Simulation summary

rutile SnO2 [P4_2/mnm], arsenic on the oxygen site, doped with 6.25% arsenic
functional: AM05
total spin moment per cell: 0.926 Bohr magnetons
largest atomic spin magnetic moment: 0.346 Bohr magnetons

Co2AsO4Cl [P2_1/m], molybdenum on the arsenic site, 1/4 substitution
functional: LDA+U
total spin moment per cell: 23 Bohr magnetons
largest atomic spin magnetic moment: 2.695 Bohr magnetons

Sc2V2O7 [C2/m], sulfur on the oxygen site (2-fold site), doped with 7.14% sulfur
functional: OFR2
total spin moment per cell: 4 Bohr magnetons
largest atomic spin magnetic moment: 0.968 Bohr magnetons

orthorhombic SrSnO3 [Pnma], indium on the tin site, doped with 25% indium
functional: r2SCAN+rVV10
total spin moment per cell: 0.939 Bohr magnetons
largest atomic spin magnetic moment: 0.114 Bohr magnetons

orthorhombic MgSiN2 [Pna2_1], antimony on the magnesium site, doped with 12.5% antimony
functional: optB86b-vdW
total spin moment per cell: 0.999 Bohr magnetons
largest atomic spin magnetic moment: 0.278 Bohr magnetons

Ba6S5Te [C2/m], phosphorus on the tellurium site, 1/4 substitution
functional: PBEsol
total spin moment per cell: 1 Bohr magnetons
largest atomic spin magnetic moment: 0.649 Bohr magnetons

Cu2O3 [Cmmm], neutral copper monovacancy (site 1 of 3), 30-atom supercell
functional: HSEsol
total spin moment per cell: 11 Bohr magnetons
largest atomic spin magnetic moment: 1.024 Bohr magnetons

BiVO4 [Pnna], Mo substituting for V, 1 in 8
functional: r2SCAN
total spin moment per cell: 1 Bohr magnetons
largest atomic spin magnetic moment: 0.353 Bohr magnetons

FeAl [Pm-3m], hafnium on the iron site, 1/16 substitution
functional: optB86b-vdW
remark: doubtful
total spin moment per cell: 7.245 Bohr magnetons

In2TeS4 [I4/m], neutral Te vacancy, 28-atom cell
functional: vdW-DF2
total spin moment per cell: 2 Bohr magnetons
largest atomic spin magnetic moment: 0.284 Bohr magnetons

NaAgV2O4F4 [P2/c], zinc on the silver site, 1/4 substitution
functional: PBEsol+U
total spin moment per cell: 1 Bohr magnetons
largest atomic spin magnetic moment: 0.545 Bohr magnetons

CaAl2O4 [P2_1/m], sodium on the aluminum site (site 1 of 2), 1/8 substitution
functional: LDA
total spin moment per cell: 2 Bohr magnetons
largest atomic spin magnetic moment: 0.466 Bohr magnetons

P [Amm2], neutral single vacancy (site 1 of 4), 24-atom supercell
functional: r2SCAN+rVV10
remark: doubtful: the moment doesn't fit the electron count, so bands are partly filled on this k-mesh
total spin moment per cell: 0.552 Bohr magnetons
largest atomic spin magnetic moment: 0.051 Bohr magnetons

Mg2Cd2ZnTe5 [I-4m2], indium on the cadmium site, doped with 25% indium
functional: PBEsol
remark: doubtful
total spin moment per cell: 0.250 Bohr magnetons
largest atomic spin magnetic moment: 0.057 Bohr magnetons

KNa2AcI6 [R3], neutral Ac-on-Na antisite (site 1 of 2), 30-atom cell
functional: PBEsol
total spin moment per cell: 2 Bohr magnetons
largest atomic spin magnetic moment: 0.391 Bohr magnetons

Mn2CoAl [F-43m], gallium on the manganese site (next to 4 Co and 4 Mn), 1/16 substitution
functional: BEEF-vdW
remark: doubtful: the moment doesn't fit the electron count, so bands are partly filled on this k-mesh
total spin moment per cell: 55.09 Bohr magnetons
largest atomic spin magnetic moment: 3.151 Bohr magnetons

CaLa2Se4 [P2/m], neutral Ca-on-La antisite (site 1 of 2), 28-atom cell
functional: LDA
remark: doubtful
total spin moment per cell: 0.338 Bohr magnetons
largest atomic spin magnetic moment: 0.077 Bohr magnetons

LaTaO4 [Cmc2_1], gadolinium on the lanthanum site, 1/4 substitution
functional: PBEsol
total spin moment per cell: 7 Bohr magnetons
largest atomic spin magnetic moment: 6.848 Bohr magnetons

Rb2MgCl2Br2 [I4/mmm], neutral bromine monovacancy, 35-atom supercell
functional: PBEsol
total spin moment per cell: 0.999 Bohr magnetons
largest atomic spin magnetic moment: 0.064 Bohr magnetons

MnBiVO5 [P1], chromium on the manganese site, 1/4 substitution
functional: r2SCAN+rVV10
total spin moment per cell: 1 Bohr magnetons
largest atomic spin magnetic moment: 4.295 Bohr magnetons

CaWO4 [C2/c], tantalum on the calcium site, 1/4 substitution
functional: PBEsol+SOC
remark: doubtful
total spin moment per cell: 0.113 Bohr magnetons
largest atomic spin magnetic moment: 0.039 Bohr magnetons

AsO2, phosphorus on the oxygen site (site 1 of 3) in a sheet, 1/16 substitution
functional: optPBE-vdW
total spin moment per cell: 1 Bohr magnetons
largest atomic spin magnetic moment: 0.367 Bohr magnetons

tetragonal SrHfO3, sodium on the hafnium site, 1/6 substitution
functional: r2SCAN
remark: doubtful: the moment doesn't fit the electron count, so bands are partly filled on this k-mesh
total spin moment per cell: 0.875 Bohr magnetons
largest atomic spin magnetic moment: 0.176 Bohr magnetons

LiMnSb [P4/nmm], Se substituting for Sb, 1 in 8
functional: r2SCAN
remark: doubtful
total spin moment per cell: 0.000 Bohr magnetons
largest atomic spin magnetic moment: 4.307 Bohr magnetons

CuAlF6 [R-3], neutral aluminum monovacancy, 32-atom supercell
functional: r2SCAN
total spin moment per cell: 5 Bohr magnetons
largest atomic spin magnetic moment: 1.207 Bohr magnetons
median of the energy distribution of optical transitions: 1.924 eV

Sn2TiO4 [P4_2/mbc], arsenic on the titanium site, 1/4 substitution
functional: PBEsol
remark: doubtful: the k-mesh, or the interpolation on it, may be too coarse
total spin moment per cell: 0.500 Bohr magnetons
largest atomic spin magnetic moment: 0.147 Bohr magnetons

ScAlN2 [Pm], neutral aluminum monovacancy (site 4 of 4), 32-atom supercell
functional: WC
total spin moment per cell: 2.959 Bohr magnetons
largest atomic spin magnetic moment: 0.699 Bohr magnetons

CsNiC3N3S3 [P2_1/c], neutral nitrogen monovacancy (site 2 of 3), 44-atom supercell
functional: r2SCAN
remark: doubtful: the cell isn't fully relaxed
total spin moment per cell: 7 Bohr magnetons
largest atomic spin magnetic moment: 1.602 Bohr magnetons

orthorhombic ZnSiN2, germanium on the nitrogen site (site 2 of 2), 1/16 substitution
functional: vdW-DF-cx
total spin moment per cell: 1 Bohr magnetons
largest atomic spin magnetic moment: 0.400 Bohr magnetons

ZrVO4 [C2/m], fluorine on the oxygen site (site 2 of 4), doped with 12.5% fluorine
functional: TM
total spin moment per cell: 3 Bohr magnetons
largest atomic spin magnetic moment: 1.777 Bohr magnetons

K2MgGeS4 [C2], In substituting for Ge, 1 in 4
functional: r2SCAN
remark: doubtful
total spin moment per cell: 1 Bohr magnetons
largest atomic spin magnetic moment: 0.123 Bohr magnetons

NaHS [R3m], Sb substituting for S, 1 in 12
functional: vdW-DF-C09
total spin moment per cell: 1 Bohr magnetons
largest atomic spin magnetic moment: 0.553 Bohr magnetons